First-principles data

| crystal | space group | case | method | remark | result |
|---|---|---|---|---|---|
| ZrO2 | Pca21 | Au on Zr's site | r²SCAN with HSE06 band edges | spin-orbit coupling matters here, and is left out; less sure for a partly filled d or f shell; the host's gap may be too narrow | trap level Et − Ev (-/2-) 2.99 eV; trap depth Ec − Et (-/2-) 2.51 eV; trap level Et − Ev (2-/3-) 3.36 eV; trap depth Ec − Et (2-/3-) 2.14 eV |
| free-standing hexagonal BN monolayer with one N atom replaced by B | - | - | HSE06 | such values missed their lab check | trap level Et − Ev (+/0) -0.17 eV; position of the +1/0 defect transition level relative to E_vac -6.74 eV; trap level Et − Ev (0/-) 3.77 eV; position of the 0/-1 defect transition level relative to E_vac -2.80 eV |